Calculated properties

Calculations on C$_{2}$H$_{8}$N$_{4}$O$_{3}$ (space group #14) (2 GPa) with HSE06+D3(BJ) (remark: doubtful) yield a hole mass (harmonic mean over directions) of 4.001 m_e.

Calculations on sulfurous anhydride (space group #41) with r2SCAN+D3(BJ) yield a hole mass (harmonic mean over directions) of 1.850 m_e.

With DFT (r2SCAN), we obtain for Sc2Ga4AlInO12 (space group C2) (-2% uniaxial strain along [100]) (remark: doubtful) a hole mass (harmonic mean over directions) of 2.429 m_e.

With vdW-DF-cx, we obtain for silver tetracyanoborate (space group #215) (1.5 GPa) (remark: doubtful) a hole mass (harmonic mean over directions) of 3.506 m_e.

Calculations on triclinic RbCsSb₂O₅ (space group P1, #1) with MS-PBEl (remark: doubtful) yield a hole mass (harmonic mean over directions) of 5.345 m_e.

With DFT (r2SCAN), we obtain for Y$_{2}$TaNbN$_{4}$O$_{2}$ (space group #6) a hole mass (harmonic mean over directions) of 0.929 m_e.

With revTPSS, we obtain for Zn$_{2}$Sc$_{3}$AlO$_{8}$ (space group #166) (fixed Zn$_{2}$Ga$_{3}$AlO$_{8}$ cell) a hole mass (harmonic mean over directions) of 0.971 m_e.

With DFT (r2SCAN), we obtain for CuTeBiSe (space group #160) a hole mass (harmonic mean over directions) of 0.325 m_e.

Calculations on C$_{14}$H$_{12}$O$_{8}$S$_{4}$ (space group #2) (uniaxial strain ε = +2.4% along [100]) with DFT (LDA) yield a hole mass (harmonic mean over directions) of 2.267 m_e.

Calculations on ditantalum pentoxide (space group #12) (uniaxially strained by +2.4% along [001], zero transverse strain) with DFT-PBEsol yield a hole mass (harmonic mean over directions) of 1.271 m_e, an energy relative to the unstrained cell of 0.702 meV/atom and a uniaxial stress, positive in tension of 0.834 GPa.

Calculations on NaAl$_{2}$S$_{3}$I (space group #8) (fixed AgAl$_{2}$S$_{3}$I cell) with TASK (remark: doubtful) yield a hole mass (harmonic mean over directions) of 0.819 m_e.

With rev-vdW-DF2, we obtain for Bi4As4Se8TeS3 (space group Pm) (remark: doubtful: the gap is so narrow that the bands may be inverted) a hole mass (harmonic mean over directions) of 0.236 m_e.

Calculations on ordered Al$_{0.5}$Ga$_{0.5}$N (space group #156) (uniaxial strain ε = +1.2% along [11-20]) with DFT (r2SCAN) yield a hole mass (harmonic mean over directions) of 0.658 m_e, an energy relative to the unstrained cell of 1.459 meV/atom and a uniaxial stress, positive in tension of 3.679 GPa.

With mBJ, we obtain for barium zinc oxide (space group #152) a hole mass (harmonic mean over directions) of 2.646 m_e.

With DFT-PBEsol, we obtain for CaCuAuGeS$_{4}$ (space group #5) a hole mass (harmonic mean over directions) of 0.927 m_e.

With DFT (LDA), we obtain for Ti$_{2}$N$_{2}$O (space group #164) (remark: doubtful: the gap is so narrow that the bands may be inverted) a hole mass (harmonic mean over directions) of 0.237 m_e.

Calculations on BiSbO4 (space group I41/amd) with MS0 yield a hole mass (harmonic mean over directions) of 0.682 m_e.

With DFT-PBEsol, we obtain for alpha-rhombohedral elemental boron (uniaxial strain ε = -0.8% along [11-20]) a hole mass (harmonic mean over directions) of 0.275 m_e, an energy relative to the unstrained cell of 0.854 meV/atom and a uniaxial stress, positive in tension of -3.711 GPa. In the lab, unstrained B (β-rhombohedral, R-3m) shows a hole mass of 1.8 m_e.

Calculations on CuAgAl$_{2}$S$_{3}$Te (space group #6) with DFT (LDA) (remark: doubtful: the gap is so narrow that the bands may be inverted) yield a hole mass (harmonic mean over directions) of 0.678 m_e.

Calculations on C$_{6}$H$_{6}$IP (space group #11) (2 GPa) with HLE16 yield a hole mass (harmonic mean over directions) of 2.636 m_e.

Calculations on HgAl$_{2}$Po$_{4}$ (space group #82) with DFT-PBEsol (remark: doubtful: the gap is so narrow that the bands may be inverted) yield a hole mass (harmonic mean over directions) of 0.051 m_e.

Calculations on C$_{34}$H$_{20}$F$_{4}$O$_{2}$ (space group #2) with HSE06+D3(BJ) (remark: doubtful) yield a hole mass (harmonic mean over directions) of 2.109 m_e.

Calculations on Mg$_{2}$AgGaTe$_{3}$Se (space group #9) with DFT-PBEsol yield a hole mass (harmonic mean over directions) of 0.216 m_e and an energy relative to the Cm order with 67% unlike pairs of 13.59 meV/atom.

Calculations on tellurium(VI) fluoride (space group #229) (6 GPa) with MN15-L (remark: doubtful) yield a hole mass (harmonic mean over directions) of 4.428 m_e.

With PBEsol+D3(BJ), we obtain for xenon (space group #194) (6 GPa) a hole mass (harmonic mean over directions) of 0.717 m_e.

Calculations on scandium sesquioxide (space group #61) (+3.6% (100) biaxial strain, out-of-plane dimension fixed) with DFT (r2SCAN) (remark: doubtful) yield a hole mass (harmonic mean over directions) of 1.608 m_e.

Calculations on α-oxygen (O) with rVV10 (remark: doubtful) yield a hole mass (harmonic mean over directions) of 4.604 m_e.

With DFT (LDA), we obtain for Li3CrH6 (space group C2/m) (remark: doubtful) a hole mass (harmonic mean over directions) of 5.699 m_e.

Calculations on PbFCl-type lanthanum sulfofluoride ((001) plane strained biaxially by -0.5%) with DFT (LDA) yield a hole mass (harmonic mean over directions) of 0.607 m_e, an energy relative to the unstrained cell of 0.467 meV/atom and a mean in-plane stress, positive in tension of -0.839 GPa.

With DFT (LDA), we obtain for ordered Sc$_{0.5}$Ga$_{0.5}$N (space group #156) (6 GPa) (remark: doubtful) a hole mass (harmonic mean over directions) of 1.396 m_e.

Calculations on elemental chlorine (space group #61) (4 GPa) with rVV10 (remark: doubtful: it relaxed to a cell whose proportions differ from the given one's by over 8%) yield a hole mass (harmonic mean over directions) of 1.532 m_e.

With AK13, we obtain for Cu$_{4}$Lu$_{4}$Se$_{7}$S (space group #44) a hole mass (harmonic mean over directions) of 1.457 m_e.